Computed values

Calculations on the aqueous cleavage of the Si-N bond of Si(SiH3)2(NH2)-NHSiH3 (a cluster model of silicon-rich nitride) by OH⁻ (3 further explicit waters, etchant at 1 mol/L, associative path) with PBE0-D3(BJ)/SMD//B3LYP-D4 (remark: this method missed its lab check) yield a Gibbs energy of the reactant complex relative to the separated reactants (25 °C) of 24.2 kJ/mol, a Gibbs energy of the first transition state relative to the separated reactants (Si-O forms, 25 °C) of 45.9 kJ/mol, a Gibbs energy of the first intermediate relative to the separated reactants (adduct, 25 °C) of 17.8 kJ/mol, a Gibbs energy of the second transition state relative to the separated reactants (H transfer, 25 °C) of 37.4 kJ/mol, a Gibbs energy of the second intermediate relative to the separated reactants (adduct, 25 °C) of 14.5 kJ/mol and a Gibbs energy of the third transition state relative to the separated reactants (Si-O forms, 25 °C) of 60.5 kJ/mol.
Calculations on Pt(HSO4)(H2O)3⁺ (aq) (square planar, singlet, ligand bound by 1 sulfuryl O, protonated at sulfuryl O; ligand, in any protonation state: sulfate) with B3LYP-D4/C-PCM with no outer waters yield a bond length from Pt to the ligand's sulfuryl O of 2.033 Å, a shortest bond length from Pt to water of 2.040 Å and a longest bond length from Pt to water of 2.045 Å.
With PBEsol at r²SCAN's lattice, we obtain for N_Te in zinc-blende ZnTe (charge -1, Td symmetry, local vibrational mode: the highest of 2, 3-fold degenerate) a harmonic wavenumber (64-site cell, one k-point) of 497 cm-1.
With DFT-r2SCAN, we obtain for an O atom (bonded to 4 Zn; 2.97 Å from the defect) at interstitial H (charge -1; as a hydroxyl; nearest metals Zn at 2.4 Å, Ga at 2.4 Å, Zn at 2.4 Å, Zn at 2.7 Å and Ga at 3.1 Å) in amorphous phase of In-Ga-Zn-O with 2:1:3 cation stoichiometry (remark: such values missed their lab check; a learned potential made the glass; it may ionize in a larger cell; metals trap two of the electrons, and in HSE06 such forms are almost never as stable as charge +1) a quadrupole coupling C_Q of ¹⁷O of 2.68 MHz and a field-gradient asymmetry η of 0.23.
With DFT (LDA), we obtain for Mg+W co-substituted AlN in the zinc blende structure (cation site fractions: Mg 25%, W 8.33%) (fully relaxed, single Al32Mg12W4N48 SQS) (remark: not checked against measurements) a lattice constant a of 4.453 Å.
With detailed balance with unit sticking on RPBE//rev-vdW-DF2, we obtain for MeCpH adsorbed on Ir(100) (MeCpH: 1-methylcyclopentadiene) (remark: the same calculation in rev-vdW-DF2 missed its lab check on binding energies) a log10 of the desorption rate constant in s⁻¹ (200 °C) of 4.8, a log10 of the desorption rate constant in s⁻¹ (300 °C) of 7.3 and a log10 of the desorption rate constant in s⁻¹ (400 °C) of 9.0.
With PBEsol on r²SCAN geometries, we obtain for an isolated Ir atom dissolved in sp²-bonded a-BN (charge q = +2, EF − E_VBM = Eg/2, mean of the per-cell minimum-energy sites) (remark: not checked against measurements; the glass is a bond-switching model; the glass settled further in some cells; an electronic state is unsure) a solution energy (against bulk Ir) of 3.86 eV and a solution energy (against a free Ir atom) of -4.52 eV.
Calculations on splitting of chemisorbed SiCl3OH into adsorbed SiCl2OH and a chlorine adatom on Si-terminated Mo5Si3(110) with optB88-vdW//rev-vdW-DF2 (remark: the same calculation in rev-vdW-DF2 missed its lab check) yield an activation barrier from the adsorbed reactant of 0.65 eV and an energy of the transition state relative to the gas-phase reactant of 0.05 eV.
With r²SCAN molecular dynamics, we obtain for the recoil ejection of Al from the surface of initially bare Al(100), then modified (added F: 12.6 per nm²) (kick along the outward normal to the Al atom, which has 6 Al-F and 2 Al-Al bonds to the surface and lies 1.16 Å below the highest atom, 1.27 nm² cell at 0 K) (remark: not checked against measurements) an outward kinetic energy left to the Al once it has escaped (estimated after a recoil of 13.11 eV) of 0.09 eV, an outward kinetic energy left to the Al once it has escaped (estimated after a recoil of 14.36 eV) of 1.35 eV and an outward kinetic energy left to the Al once it has escaped (estimated after a recoil of 18.11 eV) of 4.57 eV.
Calculations on interstitial C next to a vacancy of V in Al3V in I4/mmm (D022 structure) with RPBE (remark: not checked against measurements; probably only metastable against splitting into two defects) yield a formation energy relative to that of C's most stable site (extreme Al-rich limit, where a native defect costs no energy) of 0.45 eV, a formation energy relative to that of C's most stable site (extreme V-rich limit, where a native defect costs no energy) of 2.53 eV and a formation energy relative to that of C's most stable site (chemical potentials midway between their two extremes) of 1.49 eV.
Calculations on Ag_Zn in Mg1 O2 Zn1 in Pmc21, No. 26 (ordered alloy) with DD-RSH-CAM yield a distance from the Ag atom to its nearest neighbour, O (charge +1) of 2.08 Å, a displacement of the Ag atom from the lattice site (charge +1) of 0.12 Å, a distance from the Ag atom to its nearest neighbour, O (charge 0) of 2.06 Å, a displacement of the Ag atom from the lattice site (charge 0) of 0.07 Å, a distance from the Ag atom to its nearest neighbour, O (charge -1) of 2.27 Å and a displacement of the Ag atom from the lattice site (charge -1) of 0.02 Å.
With ωB97M-V//ωB97X-D3(BJ), we obtain for gaseous Sn(OEt)4 (name: tetraethoxotin) (remark: not checked against measurements) a vertical ionization energy of 9.81 eV, an adiabatic ionization energy (the cation is rearranged) of 8.35 eV, an adiabatic electron affinity of 1.14 eV and an anion vertical detachment energy of 2.71 eV.
With LAK on r²SCAN geometries, we obtain for an O atom (bonded to 1 In, 1 Ga and 1 Zn; 2.99 Å from the defect) at an O vacancy holding one H (charge +1; as H on metal; the missing O was bonded to 1 In and 2 Zn; nearest metals Zn at 1.7 Å, Zn at 1.7 Å, Zn at 2.8 Å, In at 3.0 Å and In at 3.3 Å) in amorphous phase of In-Ga-Zn-O with 1:1:4 cation stoichiometry (remark: such values missed their lab check; a learned potential made the glass; includes a lasting rearrangement of the glass) a quadrupole coupling C_Q of ¹⁷O of 3.61 MHz.
Calculations on Er_Zn in Ga1 In1 O4 Zn1 in R3m, No. 160 (ordered cell, defect charge +1) with HSE06 (partly with r²SCAN force constants) + T-matrix (remark: not checked against measurements; the defect's scattering is probably a little low; a charged defect's resonance can depend on the cell's size; the real, disordered material conducts heat much less well) yield a lowest resonant phonon-scattering frequency (sharp or broad, from the scattering phase shifts) of 2.5 THz.
Calculations on the reaction Ni(iPr-amd)2* → Ni(iPr-amd)* + iPr-amd* on Al/Ni-terminated NiAl(110) precovered with 4.9 C2H5 per nm² (1.64 nm² cell, iPr-amd: N,N'-diisopropylacetamidinate) with rev-vdW-DF2 (remark: this method missed its lab check on clean surfaces' barriers; the barrier may be too high, as the path starts above the reactants' lowest state) yield an activation barrier from the adsorbed reactant of 3.16 eV and an energy of the transition state relative to the gas-phase reactant of 2.23 eV.
With DFT-HSE06, we obtain for a near-interface Si dangling bond with two Si and one Ge back-bonds in the HfO2/SiO2/Si-strained Si0.75Ge0.25(001) stack (0.4 Å into the Si0.75Ge0.25 from interface 1, the upper (001) face of Si0.75Ge0.25 against SiO2, total charge -1, reaction: Si-H → H in one of that atom's back bonds) (remark: one path at one site in one model; the bonds that change differ from those named; this method missed its lab check) an energy of the transition state relative to the neutral passivated site alone and an electron at the conduction edge of Si0.75Ge0.25 of 2.10 eV and an energy of the final state relative to the neutral passivated site alone and an electron at the conduction edge of Si0.75Ge0.25 of 1.77 eV.
With DFT-r2SCAN, we obtain for one impact of a neutral 50 eV Ar atom on α-quartz SiO2(0001) with 9.7 geminal silanols per nm², after adding 5.6 HF per nm² (incident along the normal, aimed at a point 0.1 Å from the highest Si atom, on a line that passes 0.63 Å from O 3.1 Å above the top and 0.63 Å from H 2.6 Å above the top, slab at 0 K, at the moment of the greatest force on the projectile) (remark: not checked against measurements; one trajectory, not a mean) a potential energy (relative to the slab at rest and the projectile far away) of 13.20 eV.
Calculations on the reaction AlH2(N(CH3)3)* → AlH(N(CH3)3)* + H* on Al/Cu-terminated θ-CuAl2(101) with r²SCAN+rVV10//rev-vdW-DF2 (remark: the same calculation in rev-vdW-DF2 missed its lab check) yield an activation barrier from the adsorbed reactant of 0.09 eV.
Calculations on the band of the O-H stretch of hydrogen-bonded OH bonded to three Mg (3 modes per cell) at the reacting site after the step O-H* + HfCl4 → O-HfCl3* + HCl on MgO(111) with a bridging OH density of 13.1 nm⁻² (A_cell = 0.9 nm²) with DFT-PBEsol (remark: not checked against measurements; the product may have lower forms; rough, from few k-points) yield an infrared intensity (per cell, summed over both in-plane directions) of 840 km/mol.
With r²SCAN+rVV10, we obtain for wurtzite Zn0.67Mg0.33O with indium substituted on 8.33% of cation sites and a compensating cation-vacancy concentration of 4.17% of cation sites (0 GPa, one Zn26Mg16In4O48 quasirandom supercell, spatially uniform +P to −P switching through P6_3/mmc) (remark: this method missed its lab check; real films switch at far lower fields) an intrinsic coercive field from the path's steepest slope (forward) of 3.1 MV/cm and an intrinsic coercive field from the path's steepest slope (backward) of 3.5 MV/cm.
With DFT-HSE06, we obtain for the Hf_Al-S_N associate in wurtzite AlN (charge 0, spin 1, about C3v symmetry, nucleus: Hf with 4 N at 2.10 to 2.45 Å and 1 S at 2.40 Å, part of the defect and with the most spin) (remark: hardly checked against measurements for such a metal; the orbital term is left out, and may be large; the isotropic part lacks core polarization) an isotropic ¹⁷⁷Hf hyperfine coupling a of -41.2 MHz and an axial ¹⁷⁷Hf hyperfine coupling b (A∥ = a + 2b) of 4.36 MHz.
With DFT-r2SCAN, we obtain for a Zn atom (bonded to 4 O; 2.22 Å from the defect) at interstitial H (charge +1; as a hydroxyl; nearest metals Zn at 2.2 Å, Zn at 2.4 Å, Zn at 2.5 Å, Zn at 2.6 Å and Zn at 3.0 Å) in amorphous In-Zn oxide (In:Zn = 1:5) (remark: not checked against measurements; a learned potential made the glass; includes a lasting rearrangement of the glass; without the cell's charged background, about 0.2 eV higher per unit of positive charge; with the core hole its sign may differ) an initial-state Zn 1s binding-energy shift (relative to its element's mean in the defect-free film) of 0.06 eV and an initial-state Zn 1s binding-energy shift (relative to the same atom without the defect) of 0.01 eV.
Calculations on the surface reaction SiH3CH3* → SiH2CH3* + H* over NiSi(111) (Ni/Si termination) at an iPr-amd coverage of 1.3 per nm² (1.54 nm² cell, iPr-amd: N,N'-diisopropylacetamidinate) with r²SCAN+rVV10//rev-vdW-DF2 (remark: the same calculation in rev-vdW-DF2 missed its lab check on clean surfaces' barriers; only an estimate, as no saddle converged; the clean surface's cell may differ in width) yield an energy of the transition state less that on the clean surface, both relative to the gas of -0.07 eV.
With r²SCAN with HSE06 band edges, we obtain for Ir_Nb in ferroelectric LiNbO3 in R3c, No. 161 (Δμi = 0 for all elements, relative to the elemental phases) (remark: not checked against measurements) a formation energy with Fermi level in mid gap of 8.35 eV and a most stable charge with Fermi level in mid gap of 0.00 e.